Calculated properties

When CdZnO2 (P-4m2) (fixed MgZnO2 cell) is calculated with GGA-PBEsol, the nearest-neighbor distance averaged over all atoms is 1.929 Å and the mean distance between the cadmium site and the 4 closest atoms is 2.082 Å. When CdI2-type HfSe2 ((0001) plane strained biaxially by +1.5%, remaining dimensions unchanged) is calculated with r2SCAN+D3(BJ), the nearest-neighbor distance averaged over all atoms is 2.675 Å, the shortest Hf–neighbor distance in the first coordination shell is 2.675 Å and the distance from hafnium to the furthest atom in its first coordination sphere is 2.675 Å. When ScVO4 (I41/a) (on the lattice of LuVO4) is calculated with r²SCAN, the nearest-neighbor distance averaged over all atoms is 1.827 Å and the mean distance between the scandium site and the 8 closest atoms is 2.306 Å. When Ga2BP3 (Imm2) (on the lattice of Al2BP3) is calculated with GGA-PBEsol, the nearest-neighbor distance averaged over all atoms is 2.114 Å and the mean distance between the gallium site and the 4 closest atoms is 2.345 Å. When LuTaO4 (P2/c) (fixed GaTaO4 cell) is calculated with r²SCAN, the nearest-neighbor distance averaged over all atoms is 1.902 Å and the mean distance between the lutetium site and the 6 closest atoms is 2.165 Å. We ran r²SCAN on Tl4PI (R-3m) (fixed Cs4PI cell) and found that its nearest-neighbor distance averaged over all atoms is 3.384 Å and its mean first-shell distance at the Tl site is 3.884 Å. We ran GGA-PBEsol on FeN2 (Pnnm) (fixed RuN2 cell) and found that its nearest-neighbor distance averaged over all atoms is 1.556 Å and its mean distance between the iron site and the 6 closest atoms is 2.071 Å. We ran r²SCAN on Hf2ZrInC (P4/mmm) (fixed Hf2TiInC cell) and found that its nearest-neighbor distance averaged over all atoms is 2.368 Å and its mean distance between the zirconium site and the 2 closest atoms is 2.122 Å. We ran r²SCAN on Rh2ZnIn (P4/mmm) (fixed Rh2ZnAl cell) and found that its nearest-neighbor distance averaged over all atoms is 2.552 Å and its mean distance between the indium site and the 8 closest atoms is 2.638 Å. We ran r²SCAN on CaGaAsO (P63mc) (fixed CaAlAsO cell) and found that its nearest-neighbor distance averaged over all atoms is 2.119 Å and its mean first-shell distance at the Ga site is 1.861 Å. When Ga2Al3P3As2 (R3m) ((0001) plane strained biaxially by +1%, remaining dimensions unchanged) is calculated with r²SCAN, the nearest-neighbor distance averaged over all atoms is 2.400 Å, the shortest P–neighbor distance in the first coordination shell is 2.374 Å and the distance from phosphorus to the furthest atom in its first coordination sphere is 2.411 Å. We ran r²SCAN on HfO2 (Pca21) (-3% uniaxial strain along [010], other dimensions held) and found that its nearest-neighbor distance averaged over all atoms is 2.031 Å, its shortest Hf–neighbor distance in the first coordination shell is 2.000 Å and its distance from hafnium to the furthest atom in its first coordination sphere is 2.195 Å.